{"compound": "first transition state in the aqueous oxidation of the Ge-Ge bond of Ge(OH)3-GeH3 (a cluster model of germanium) by H2O2 with HF", "system": "3 further explicit waters, etchant at 1 mol/L, its parts already together, multistep oxidation; at this point: Ge-O forms, Ge-Ge breaks and 2 H transfers", "method": "ωB97M-V/SMD//B3LYP-D4", "Ge-Ge Wiberg bond order (bond to the leaving group)": 0.37, "intrinsic atomic orbital (IAO) charge on the Ge center [e]": 1.00, "partial charge on the leaving germanium from intrinsic atomic orbital analysis [e]": 0.65}
{"compound": "the transition state in the aqueous oxidation of the Ge-Ge bond of Ge(SiH3)2(OH)-GeH3 (a cluster model of SiGe) by H2O2", "system": "3 further explicit waters, etchant at 1 mol/L, one-step oxidation; at this point: 2 Ge-O bonds form, Ge-Ge breaks and O-O breaks", "method": "ωB97M-V/SMD//B3LYP-D4", "Ge-Ge Wiberg bond order (bond to the leaving group)": 0.81, "intrinsic atomic orbital (IAO) charge on the Ge center [e]": 0.47, "partial charge on the leaving germanium from intrinsic atomic orbital analysis [e]": 0.30, "Ge-O Wiberg bond order (forming bond)": 0.31}
{"compound": "first transition state in the aqueous cleavage of the Ge-Ge bond of Ge(OH)2-Ge on an edge of a ten-atom cage cut from germanium and capped with H, as on a (100) face (a cluster model of germanium) by OH⁻", "system": "3 further explicit waters, etchant at 1 mol/L, associative path; at this point: Ge-O forms", "method": "ωB97M-V/SMD//B3LYP-D4", "Ge-Ge Wiberg bond order (bond to the leaving group)": 0.91, "intrinsic atomic orbital (IAO) charge on the Ge center [e]": 0.97, "partial charge on the leaving germanium from intrinsic atomic orbital analysis [e]": 0.00, "Ge-O Wiberg bond order (forming bond)": 0.09}
{"compound": "intermediate in the aqueous oxidation of the Ge-Ge bond of GeH(GeH3)(OH)-GeH3 (a cluster model of germanium) by peracetic acid with HF", "system": "3 further explicit waters, etchant at 1 mol/L, its parts already together, multistep oxidation; at this point: adduct", "method": "ωB97M-V/SMD//B3LYP-D4", "Ge-Ge Wiberg bond order (bond to the leaving group)": 0.97, "intrinsic atomic orbital (IAO) charge on the Ge center [e]": 0.51, "partial charge on the leaving germanium from intrinsic atomic orbital analysis [e]": 0.28}
{"compound": "first intermediate in the aqueous oxidation of the Ge-Ge bond of GeH(OH)2-GeH3 (a cluster model of germanium) by H2O2 with HF", "system": "3 further explicit waters, etchant at 1 mol/L, its parts already together, multistep oxidation; at this point: adduct", "method": "ωB97M-V/SMD//B3LYP-D4", "Ge-Ge Wiberg bond order (bond to the leaving group)": 0.95, "intrinsic atomic orbital (IAO) charge on the Ge center [e]": 0.98, "partial charge on the leaving germanium from intrinsic atomic orbital analysis [e]": 0.31}
{"compound": "the transition state in the aqueous cleavage of the Ge-Ge bond of GeH3-GeH3 (a cluster model of germanium) by HF with H3O⁺", "system": "3 further explicit waters, etchant at 1 mol/L, its parts already together, direct path with no adduct; at this point: Ge-F forms, Ge-Ge breaks and 3 H transfers", "method": "ωB97M-V/SMD//B3LYP-D4", "Ge-Ge Wiberg bond order (bond to the leaving group)": 0.19, "intrinsic atomic orbital (IAO) charge on the Ge center [e]": 0.80, "partial charge on the leaving germanium from intrinsic atomic orbital analysis [e]": -0.24, "Ge-F Wiberg bond order (forming bond)": 0.49}
{"compound": "first intermediate in the aqueous cleavage of the Ge-Ge bond of GeH(GeH3)(OH)-GeH3 (a cluster model of germanium) by OH⁻ with N(CH3)4⁺", "system": "3 further explicit waters, etchant at 1 mol/L, its parts already together, associative path; at this point: adduct", "method": "ωB97M-V/SMD//B3LYP-D4", "Ge-Ge Wiberg bond order (bond to the leaving group)": 0.95, "intrinsic atomic orbital (IAO) charge on the Ge center [e]": 0.57, "partial charge on the leaving germanium from intrinsic atomic orbital analysis [e]": 0.23}
{"compound": "third transition state in the aqueous cleavage of the Ge-Ge bond of Ge(OH)-Ge at a corner of a ten-atom cage cut from germanium and capped with H, as on a (111) face (a cluster model of germanium) by HF2⁻", "system": "3 further explicit waters, etchant at 1 mol/L, associative path; at this point: 2 H transfers", "method": "ωB97M-V/SMD//B3LYP-D4", "Ge-Ge Wiberg bond order (bond to the leaving group)": 0.05, "intrinsic atomic orbital (IAO) charge on the Ge center [e]": 0.90, "partial charge on the leaving germanium from intrinsic atomic orbital analysis [e]": -0.31}
{"compound": "transition state in the aqueous cleavage of the Ge-Ge bond of GeH2(GeH3)-GeH3 (a cluster model of germanium) by HF", "system": "6 further explicit waters, etchant at 1 mol/L, direct path with no adduct; at this point: Ge-F forms, Ge-Ge breaks and H transfer", "method": "ωB97M-V/SMD//B3LYP-D4", "Ge-Ge Wiberg bond order (bond to the leaving group)": 0.07, "intrinsic atomic orbital (IAO) charge on the Ge center [e]": 0.69, "partial charge on the leaving germanium from intrinsic atomic orbital analysis [e]": -0.18, "Ge-F Wiberg bond order (forming bond)": 0.54}